Ge2N2O (Cmc2_1, no. 36) was studied in DFT (PBE), where its modulus of rigidity (Hill average) equals 59.39 GPa, its Hill-averaged Young's modulus equals 142.8 GPa, its Poisson's ratio (Voigt–Reuss–Hill average) equals 0.203, its longitudinal acoustic velocity (polycrystalline average) equals 6.016 km/s and its polycrystalline shear wave velocity equals 3.674 km/s.